Simulation summary

| Compound | Space group | System | Method | Remark | Formation energy [eV] |
|---|---|---|---|---|---|
| Y4InS2 | P21/m | neutral Y interstitial, 28-atom cell, from the pure elements | BEEF-vdW | doubtful: it includes the strain energy of another functional's geometry | 3.57 |